{"formula": "dissociative ionization of gaseous ClO2 into ClO + O⁺ + 2 e⁻ by electron impact", "xc": "r²SCAN-D4//ωB97X-D3(BJ)", "remark": "not checked against measurements", "thermochemical threshold energy at 0 K [eV]": 16.52}
{"formula": "an isolated pair of neutral B and Sr atoms", "case": "lowest electronic state found, relative to the separate atoms", "xc": "scalar-relativistic LDA", "remark": "not checked against measurements", "interaction energy (0.125 Å apart) [eV]": 8967.0, "interaction energy (0.15 Å apart) [eV]": 6470.1, "interaction energy (0.2 Å apart) [eV]": 3740.3, "interaction energy (0.25 Å apart) [eV]": 2412.0, "interaction energy (0.3 Å apart) [eV]": 1657.9, "interaction energy (0.35 Å apart) [eV]": 1158.4}
{"formula": "krypton–tin neutral-atom pair in isolation", "case": "in the lowest electronic state located", "xc": "scalar-relativistic r²SCAN", "energy of the next electron configuration found above the lowest (3 Å apart) [eV]": 0.68, "energy of the next electron configuration found above the lowest (3.25 Å apart) [eV]": 0.40}
{"formula": "a 5-layer stack of WSe2 in AbA CaC AcA CaC AcA stacking", "case": "sites lettered from the bottom, anions in capitals", "xc": "r²SCAN+rVV10", "remark": "not checked against measurements", "interlayer binding energy (per interface) [meV/Å²]": 22.37, "electrostatic potential step (vacuum above minus below) [mV]": 47.8, "out-of-plane 2D polarization (positive upward) [pC/m]": 0.423}
{"formula": "Ge-doped t-ZrO2 (P42/nmc, 6.25% Ge on cation sites)", "case": "fully relaxed Zr30Ge2O64 supercell, one special quasi-random structure", "xc": "r²SCAN+rVV10", "effective coordination number of Ge": 4.0, "mean bond length of Ge [Å]": 1.798, "effective coordination number of Zr": 6.5, "mean bond length of Zr [Å]": 2.145, "effective coordination number of O": 3.0, "mean bond length of O [Å]": 2.104}
{"formula": "amorphous InGaZnO4 of low density (5.53 g/cm³)", "case": "Ga atom (bonded to 5 O; to 4 O without the defect; 2.77 Å from the defect) at an O vacancy (charge +2; the missing O was bonded to 2 Ga and 3 Zn; nearest metals Zn at 2.1 Å, Ga at 2.2 Å, Zn at 2.4 Å, Zn at 2.4 Å and Ga at 2.8 Å)", "xc": "r2SCAN", "remark": "such values missed their lab check; a learned potential made the glass; includes a lasting rearrangement of the glass", "quadrupole coupling C_Q of ⁷¹Ga [MHz]": -16.9, "field-gradient asymmetry η": 0.85}
{"formula": "zincite (zinc monoxide)", "case": "zinc-site vacancy neighboring hydrogen at an interstitial site (V_Zn–H_i), q = +1, S = 1, approx. Cs point group", "xc": "DD-PBE0 on HSE06 geometries", "net spin on all the H atoms [electrons]": 0.00, "net spin on all the O atoms [electrons]": 1.95, "net spin on all the Zn atoms [electrons]": 0.05}
{"formula": "solid Hf(C5Me5)(CH6B)3 (CH6B has SMILES [BH3-]C)", "case": "molecular crystal, space group P43, 4 formula units per primitive cell, hypothetical packing copied from the Zr analogue", "xc": "rev-vdW-DF2", "remark": "this method missed its lab check on differences between like compounds; this functional's sublimation energies depend on the pseudopotentials", "static sublimation energy (no vibrations) [kJ/mol]": 118.4, "sublimation enthalpy at 298 K (estimated as the static energy minus 2RT) [kJ/mol]": 113.5, "energy to separate the crystal into unrelaxed molecules [kJ/mol]": 120.9, "energy change of a free molecule on relaxing from its shape in the crystal [kJ/mol]": -2.5}
{"formula": "gaseous MgH(NHMe)", "case": "name: hydrido(methylamido)magnesium", "xc": "ωB97M-V without VV10//ωB97X-D3(BJ)", "remark": "not checked against measurements", "mean static electronic polarizability [Å³]": 7.78}
{"formula": "SiHF3* dissociation to SiF3* + H* at the (111) surface of molybdenum", "xc": "RPBE//rev-vdW-DF2", "remark": "not checked against measurements", "reaction energy (each species adsorbed separately) [eV]": -1.55}
{"formula": "SiGe:N (F-43m, N_N = 8.7×10²⁰ cm⁻³, 3.7% of Ge sites)", "case": "ordered alloy, neutral dopants in a periodic supercell, undoped r2SCAN lattice parameters, 3m site symmetry, without SOC", "xc": "TASK on r²SCAN geometries", "remark": "not checked against measurements; another form is close in energy, and other methods may prefer it", "calculated mean energy of the minority-spin impurity band in the gap (above the valence band edge) [eV]": 0.92, "calculated bottom of the minority-spin impurity band in the gap (above the valence band edge) [eV]": 0.22, "calculated top of the minority-spin impurity band in the gap (above the valence band edge) [eV]": 1.26, "filling of the minority-spin impurity band in the gap [%]": 0.0, "share on N of the minority-spin impurity band in the gap [%]": 12, "share on N's neighbors of the minority-spin impurity band in the gap [%]": 33}
{"formula": "the gas-phase reaction Zn(Me-amd)2 → Zn(Me-amd) + Me-amd", "case": "Me-amd: N,N'-dimethylacetamidinato", "xc": "PBE0-D3(BJ)", "remark": "not checked against measurements", "bond dissociation enthalpy at 298 K [kJ/mol]": 344.0, "reaction entropy at 298 K and 1 bar [J/(mol K)]": 191}